DFT results

## Sc2HfCo5B2 (scandium hafnium cobalt boride) [P4/mbm]
r2SCAN meta-GGA results
electrons per atom (filled shells, B 2p): 2.7
band centre from the Fermi level (filled shells, B 2p): -4.10 eV